Relaxed structures from a DFT study of the etch step *ZnBr + HBr(g) → *ZnBr-Br + H (on 1 S), where Br is shared with Zn (HBr splitting its H-Br bond; once the site has reacted with 1 HBr) on bare zinc-blende ZnS(110)

They can include metastable forms and reference structures, such as a clean host or a free molecule. Learned potentials proposed many of the starting structures, and made any amorphous part.

A slab (BrHS30Zn30), relaxed in r2SCAN+rVV10 with the first 24 atoms held:
62
Lattice="11.3905 0 0 0 10.7391 0 0 0 25" pbc="T T F"
S 1.898 3.935 6
S 5.695 3.935 6.001
S 9.492 3.935 6
S 1.898 9.304 6
S 5.695 9.304 6.001
S 9.492 9.304 6
Zn 0 5.002 6.551
Zn 3.797 5.002 6.551
Zn 7.594 5.002 6.551
Zn 0 10.372 6.551
Zn 3.797 10.372 6.551
Zn 7.594 10.372 6.551
S 0 1.351 8.039
S 3.797 1.351 8.039
S 7.594 1.351 8.039
Zn 1.899 2.705 7.959
Zn 5.695 2.704 7.959
Zn 9.492 2.705 7.959
S 0 6.721 8.039
S 3.797 6.72 8.039
S 7.594 6.72 8.039
Zn 1.899 8.074 7.959
Zn 5.695 8.073 7.959
Zn 9.492 8.074 7.959
Zn 7.587 0.01 9.944
Zn 11.379 0.007 9.927
S 1.901 3.993 9.941
S 5.702 3.992 9.934
S 9.482 4.005 9.926
Zn -0.001 5.348 9.922
Zn 3.805 5.35 9.927
Zn 7.585 5.374 9.935
S 1.903 9.401 9.905
S 5.695 9.381 9.919
S 9.489 9.382 9.933
Zn 3.82 0.023 9.972
Zn 1.91 7.984 11.739
S 0.004 1.391 11.804
S 3.811 6.702 11.827
S 7.571 6.745 11.811
S 11.371 6.725 11.809
S 3.808 1.313 11.882
S 7.593 1.332 11.856
Zn 1.958 2.708 11.943
Zn 5.678 2.696 11.918
Zn 9.465 2.719 11.903
Zn 5.665 8.129 11.904
Zn 9.47 8.076 11.892
Zn 3.804 4.978 13.333
Zn 7.58 5.029 13.297
Zn 11.381 4.996 13.29
Zn 11.233 10.456 13.281
Zn 7.575 10.351 13.36
S 1.925 9.492 13.572
S 9.479 3.956 13.849
Zn 4.071 0.119 13.902
S 5.71 3.94 13.864
S 1.881 3.964 13.875
S 5.702 9.264 13.88
S 9.485 9.266 13.896
H 1.737 8.697 14.64
Br 3.606 1.224 15.854

A slab (Br2H2S30Zn30), relaxed in r2SCAN+rVV10 with the first 24 atoms held:
64
Lattice="11.3905 0 0 0 10.7391 0 0 0 25" pbc="T T F"
S 1.898 3.935 6
S 5.695 3.935 6.001
S 9.492 3.935 6
S 1.898 9.304 6
S 5.695 9.304 6.001
S 9.492 9.304 6
Zn 0 5.002 6.551
Zn 3.797 5.002 6.551
Zn 7.594 5.002 6.551
Zn 0 10.372 6.551
Zn 3.797 10.372 6.551
Zn 7.594 10.372 6.551
S 0 1.351 8.039
S 3.797 1.351 8.039
S 7.594 1.351 8.039
Zn 1.899 2.705 7.959
Zn 5.695 2.704 7.959
Zn 9.492 2.705 7.959
S 0 6.721 8.039
S 3.797 6.72 8.039
S 7.594 6.72 8.039
Zn 1.899 8.074 7.959
Zn 5.695 8.073 7.959
Zn 9.492 8.074 7.959
Zn 11.369 0.011 9.927
S 1.896 3.996 9.939
S 5.702 3.989 9.936
S 9.486 3.997 9.933
Zn 3.805 5.346 9.922
Zn 7.591 5.364 9.927
Zn 11.381 5.358 9.93
S 1.9 9.412 9.903
S 5.7 9.387 9.91
S 9.489 9.383 9.932
Zn 3.825 0.02 9.962
Zn 7.592 0.02 9.969
Zn 1.911 7.993 11.724
S 11.385 1.392 11.809
S 3.81 6.72 11.805
S 7.587 6.733 11.797
S 11.371 6.742 11.816
S 3.811 1.328 11.868
S 7.589 1.292 11.896
Zn 1.944 2.711 11.928
Zn 5.719 2.688 11.919
Zn 9.43 2.704 11.913
Zn 5.7 8.124 11.874
Zn 9.45 8.105 11.906
Zn 3.803 5.002 13.299
Zn 7.596 5.034 13.299
Zn 11.386 5.002 13.28
Zn 11.178 10.463 13.283
S 1.912 9.529 13.585
Zn 7.553 10.524 13.716
S 5.705 3.971 13.847
Zn 4.072 10.736 13.758
S 1.893 3.967 13.866
S 9.491 3.96 13.853
S 5.703 9.195 13.862
S 9.472 9.247 13.912
H 1.77 8.713 14.645
Br 3.982 1.229 15.81
H 5.826 1.227 15.819
Br 7.429 1.216 15.784

A slab (Br2H2S30Zn30), relaxed in r2SCAN+rVV10 with the first 24 atoms held:
64
Lattice="11.3905 0 0 0 10.7391 0 0 0 25" pbc="T T F"
S 1.898 3.935 6
S 5.695 3.935 6.001
S 9.492 3.935 6
S 1.898 9.304 6
S 5.695 9.304 6.001
S 9.492 9.304 6
Zn 0 5.002 6.551
Zn 3.797 5.002 6.551
Zn 7.594 5.002 6.551
Zn 0 10.372 6.551
Zn 3.797 10.372 6.551
Zn 7.594 10.372 6.551
S 0 1.351 8.039
S 3.797 1.351 8.039
S 7.594 1.351 8.039
Zn 1.899 2.705 7.959
Zn 5.695 2.704 7.959
Zn 9.492 2.705 7.959
S 0 6.721 8.039
S 3.797 6.72 8.039
S 7.594 6.72 8.039
Zn 1.899 8.074 7.959
Zn 5.695 8.073 7.959
Zn 9.492 8.074 7.959
Zn 7.583 0.007 9.949
S 1.903 4.016 9.924
S 5.709 3.999 9.939
S 9.485 4.006 9.928
Zn 3.817 5.361 9.932
Zn 7.595 5.382 9.936
Zn 11.382 5.361 9.924
S 1.903 9.393 9.91
S 5.688 9.374 9.921
S 9.485 9.382 9.925
Zn 11.373 10.734 9.937
Zn 3.816 0.018 9.966
S 11.38 1.365 11.797
Zn 1.918 2.66 11.836
S 11.382 6.741 11.813
S 7.6 6.776 11.794
Zn 1.915 8.023 11.779
S 3.806 1.323 11.867
S 7.589 1.32 11.866
Zn 5.688 2.688 11.913
Zn 9.467 2.699 11.892
S 3.792 6.681 11.858
Zn 5.669 8.11 11.9
Zn 9.506 8.144 11.921
Zn 3.837 4.949 13.348
Zn 11.293 5.015 13.264
Zn 7.559 5.07 13.266
Zn 7.598 10.336 13.392
Zn 11.269 0.002 13.645
S 1.946 9.533 13.587
S 1.828 3.951 13.805
S 9.429 3.96 13.839
Zn 4.069 0.08 13.867
S 5.73 3.93 13.873
S 5.715 9.24 13.868
S 9.538 9.316 13.9
H 1.86 8.748 14.675
H 1.132 2.6 14.829
Br 0.226 1.533 15.582
Br 3.938 1.33 15.799

A slab (Br2H2S30Zn30), relaxed in r2SCAN+rVV10 with the first 24 atoms held:
64
Lattice="11.3905 0 0 0 10.7391 0 0 0 25" pbc="T T F"
S 1.898 3.935 6
S 5.695 3.935 6.001
S 9.492 3.935 6
S 1.898 9.304 6
S 5.695 9.304 6.001
S 9.492 9.304 6
Zn 0 5.002 6.551
Zn 3.797 5.002 6.551
Zn 7.594 5.002 6.551
Zn 0 10.372 6.551
Zn 3.797 10.372 6.551
Zn 7.594 10.372 6.551
S 0 1.351 8.039
S 3.797 1.351 8.039
S 7.594 1.351 8.039
Zn 1.899 2.705 7.959
Zn 5.695 2.704 7.959
Zn 9.492 2.705 7.959
S 0 6.721 8.039
S 3.797 6.72 8.039
S 7.594 6.72 8.039
Zn 1.899 8.074 7.959
Zn 5.695 8.073 7.959
Zn 9.492 8.074 7.959
Zn 11.38 0.006 9.931
S 1.894 3.995 9.944
S 5.701 4.003 9.927
S 9.482 4.004 9.929
Zn 3.796 5.351 9.926
Zn 7.593 5.378 9.932
Zn 11.382 5.356 9.925
S 1.907 9.399 9.906
S 5.695 9.381 9.916
S 9.493 9.382 9.931
Zn 3.821 0.024 9.971
Zn 7.592 0.004 9.952
Zn 1.917 7.976 11.735
S 0.002 1.385 11.812
S 3.824 6.692 11.835
S 7.57 6.756 11.803
S 11.359 6.75 11.8
S 3.81 1.312 11.884
S 7.599 1.311 11.856
Zn 1.954 2.698 11.937
Zn 5.702 2.656 11.853
Zn 9.455 2.706 11.901
Zn 9.446 8.123 11.919
Zn 5.674 8.157 11.91
Zn 0.012 5.025 13.264
Zn 3.78 4.972 13.335
Zn 7.645 5.051 13.275
Zn 11.204 10.458 13.303
S 1.904 9.485 13.566
Zn 7.536 10.544 13.648
S 5.747 3.951 13.812
S 9.515 3.967 13.842
Zn 4.038 0.074 13.902
S 1.876 3.957 13.879
S 5.683 9.257 13.881
S 9.451 9.286 13.916
H 1.732 8.687 14.635
H 6.532 2.487 14.945
Br 7.391 1.457 15.642
Br 3.523 1.268 15.804

A slab (Br2H2S30Zn30), relaxed in r2SCAN+rVV10 with the first 24 atoms held:
64
Lattice="11.3905 0 0 0 10.7391 0 0 0 25" pbc="T T F"
S 1.898 3.935 6
S 5.695 3.935 6.001
S 9.492 3.935 6
S 1.898 9.304 6
S 5.695 9.304 6.001
S 9.492 9.304 6
Zn 0 5.002 6.551
Zn 3.797 5.002 6.551
Zn 7.594 5.002 6.551
Zn 0 10.372 6.551
Zn 3.797 10.372 6.551
Zn 7.594 10.372 6.551
S 0 1.351 8.039
S 3.797 1.351 8.039
S 7.594 1.351 8.039
Zn 1.899 2.705 7.959
Zn 5.695 2.704 7.959
Zn 9.492 2.705 7.959
S 0 6.721 8.039
S 3.797 6.72 8.039
S 7.594 6.72 8.039
Zn 1.899 8.074 7.959
Zn 5.695 8.073 7.959
Zn 9.492 8.074 7.959
Zn 7.59 0.011 9.945
Zn 11.378 0.007 9.929
S 1.899 3.996 9.939
S 5.704 3.995 9.932
S 9.481 4.005 9.926
Zn 3.806 5.348 9.926
Zn 11.386 5.349 9.924
Zn 7.587 5.375 9.935
S 1.902 9.401 9.9
S 5.696 9.382 9.921
S 9.49 9.379 9.937
Zn 3.819 0.022 9.971
Zn 1.909 7.972 11.728
S 0 1.395 11.803
S 3.813 6.698 11.825
S 7.574 6.735 11.817
S 11.37 6.714 11.817
S 3.812 1.336 11.873
S 7.594 1.339 11.854
Zn 1.948 2.718 11.941
Zn 5.687 2.709 11.917
Zn 9.468 2.727 11.906
Zn 5.67 8.12 11.901
Zn 9.471 8.072 11.899
Zn 0.001 5 13.319
Zn 7.585 5.027 13.315
Zn 11.219 10.458 13.283
Zn 3.805 4.997 13.352
Zn 7.565 10.355 13.352
S 1.911 9.5 13.518
Zn 4.012 0.056 13.818
S 5.708 3.939 13.874
S 1.893 3.956 13.886
S 9.484 3.953 13.859
S 5.697 9.262 13.871
S 9.472 9.269 13.896
H 1.857 8.755 14.659
Br 3.583 1.018 15.907
H 3.169 9.704 16.564
Br 2.786 8.298 16.833

A slab (Br2H2S30Zn30), relaxed in r2SCAN+rVV10 with the first 24 atoms held:
64
Lattice="11.3905 0 0 0 10.7391 0 0 0 25" pbc="T T F"
S 1.898 3.935 6
S 5.695 3.935 6.001
S 9.492 3.935 6
S 1.898 9.304 6
S 5.695 9.304 6.001
S 9.492 9.304 6
Zn 0 5.002 6.551
Zn 3.797 5.002 6.551
Zn 7.594 5.002 6.551
Zn 0 10.372 6.551
Zn 3.797 10.372 6.551
Zn 7.594 10.372 6.551
S 0 1.351 8.039
S 3.797 1.351 8.039
S 7.594 1.351 8.039
Zn 1.899 2.705 7.959
Zn 5.695 2.704 7.959
Zn 9.492 2.705 7.959
S 0 6.721 8.039
S 3.797 6.72 8.039
S 7.594 6.72 8.039
Zn 1.899 8.074 7.959
Zn 5.695 8.073 7.959
Zn 9.492 8.074 7.959
Zn 11.373 0.017 9.943
S 1.893 3.998 9.921
S 5.706 3.988 9.937
Zn 3.813 5.331 9.89
Zn 11.358 5.343 9.914
Zn 7.587 5.381 9.942
S 1.904 9.428 9.902
S 5.706 9.405 9.889
S 9.495 9.382 9.931
Zn 3.839 0.049 10.018
Zn 7.603 0.026 9.969
S 9.472 3.984 9.952
S 3.769 6.779 11.701
Zn 2.007 2.589 11.779
S 11.338 6.727 11.793
S 7.544 6.755 11.814
Zn 1.854 8.068 11.769
S 7.589 1.266 11.898
S 0.013 1.375 11.857
Zn 5.725 2.667 11.902
Zn 9.423 2.653 11.916
Zn 9.415 8.131 11.92
Zn 5.645 8.203 11.872
S 3.86 1.275 11.989
Zn 3.985 5.171 13.208
Zn 11.174 5.049 13.269
Zn 7.581 5.054 13.306
Zn 11.275 10.394 13.327
S 1.92 4.172 13.617
S 1.882 9.352 13.703
Zn 7.536 10.476 13.785
S 9.426 3.894 13.904
S 5.691 3.982 13.854
S 5.63 9.175 13.884
S 9.476 9.259 13.914
Zn 4.583 0.42 14.3
H 1.371 8.41 14.52
H 2.142 3.168 14.574
Br 6.761 1.219 15.538
Br 2.907 1.448 15.634
